Simulation summary

When LuPtSi in Fdd2 is calculated with BEEF-vdW, the density of states within about 0.4 eV of the Fermi level is 0.556 states/eV per atom.

We ran SOGGA on the point defect Cd<sub>In</sub> (next to 2 As and 2 N) in In<sub>2</sub>Al<sub>2</sub>NAs<sub>3</sub> in Amm2 (12.5% Cd) and found that its density of states within about 0.4 eV of the Fermi level is 0.258 states/eV per atom.

When the point defect V<sub>Ca</sub> (q = 0) in Ca<sub>2</sub>ZnSn in P4/mmm (32-atom cell) is calculated with vdW-DF2, the density of states within about 0.4 eV of the Fermi level is 0.418 states/eV per atom.

We ran rev-vdW-DF2 on the point defect N<sub>i</sub> (q = 0) in Pd<sub>2</sub>Te<sub>3</sub> in R-3 (40-atom cell) and found that its density of states within about 0.4 eV of the Fermi level is 0.500 states/eV per atom.

We ran MS-B86bl on the point defect Pb<sub>Al</sub> (next to 6 Al, 3 Co, 4 Ir and 1 Pt) in Ir<sub>2</sub>Co<sub>2</sub>PtAl<sub>5</sub> in P-1 (1 in 15) and found that its density of states within about 0.4 eV of the Fermi level is 0.330 states/eV per atom.

We ran r2SCAN on Mn<sub>7</sub>FeB<sub>8</sub> in Cm and found that its density of states within about 0.4 eV of the Fermi level is 0.281 states/eV per atom, its spin polarisation near the Fermi level is -13.99 % and its largest spin moment on one atom is 2.241 μB.

We ran r2SCAN-L on the point defect V<sub>Au</sub> (q = 0) in HfAuCu<sub>4</sub> in F-43m (24-atom cell) and found that its density of states within about 0.4 eV of the Fermi level is 0.455 states/eV per atom.

We ran v2-sregTM on Si<sub>2</sub>CGe in Pmc2<sub>1</sub> and found that its density of states within about 0.4 eV of the Fermi level is 0.083 states/eV per atom.

When MoAl<sub>5</sub> in P6<sub>3</sub>22 is calculated with HSE06, the density of states within about 0.4 eV of the Fermi level is 0.153 states/eV per atom.

We ran HSE06 on the point defect Zr<sub>i</sub> (q = 0) in ZrTaV<sub>2</sub>Ge<sub>2</sub> in P4mm (24-atom cell) and found that its density of states within about 0.4 eV of the Fermi level is 0.398 states/eV per atom.

We ran r2SCAN on the point defect Si<sub>Ga</sub> (site 2 of 3) in In<sub>3</sub>Ga<sub>3</sub>N<sub>4</sub>As<sub>2</sub> in P3m1 (1 in 9) and found that its density of states within about 0.4 eV of the Fermi level is 0.138 states/eV per atom.

When Nb<sub>4</sub>Ir<sub>3</sub>Rh in Pmmm is calculated with SOGGA, the density of states within about 0.4 eV of the Fermi level is 0.825 states/eV per atom.